## α-cristobalite SiO2(101) surface with a single-silanol density of 4.9 nm⁻², reaction O-MoCl4* + GeH4 → O-MoHCl3* + GeH3Cl (ligand swap with a co-reactant; following O-H* + MoCl5 → O-MoCl4* + HCl; the grafted Mo is bonded to one O of the surface), in-plane supercell area 1.63 nm²
r2SCAN+rVV10 results
zero-point correction to the activation barrier (from the adsorbed state): 0.00 eV
zero-point correction to the transition-state energy (relative to the separated reactants): 0.05 eV
zero-point correction to the adsorption energy before reaction: 0.05 eV
zero-point correction to the reaction energy (from the separated reactants to the separated products): 0.03 eV

## Ni-doped m-Hf0.5Zr0.5O2 (P21/c), 9.38 cat% Ni, with 4.69% compensating O vacancies, stress-free, Zr15Hf14Ni3O61 SQS supercell, one configuration
r2SCAN+rVV10 results
remark: not checked against measurements
shortest edge of the pseudocubic cell: 5.125 Å
middle edge of the pseudocubic cell: 5.161 Å
longest edge of the pseudocubic cell: 5.294 Å